Simulation summary

With r2SCAN, we obtain for LaPdAuSn2 (I-4m2) a volume of 23.8 Å³/atom.